Computed values

We ran HSE06-D3(BJ)//r2SCAN+rVV10 with a CCSD(T) cluster correction on the etch step (*O)3SiF + HF(g) + NH3(g) → (*O)2SiF2 + *OH + NH3(g) (HF breaking the Si-O back bond, with NH3 as the proton's relay) on α-cristobalite SiO2(101) surface with 4.9 NH2 groups per nm² (computational cell spanning 1.63 nm² in the surface plane) (remark: not checked against measurements; the surface is metastable, as it has a lower form) and found that its energy of co-adsorption of both molecules prior to reaction (exothermic negative) is -1.03 eV, its net energy change from isolated reactants to isolated products is 0.14 eV and its reaction energy from separated reactants to adsorbed products is -0.16 eV.